| Crystal | System | Functional | d_min(Be–P), q = -1 [angstrom] | Displacement of Be from the lattice site in charge state -1 [angstrom] |
|---|---|---|---|---|
| GaP (gallium(III) phosphide) | substitutional beryllium on the gallium site | DD-RSH-CAM | 2.20 | 0.04 |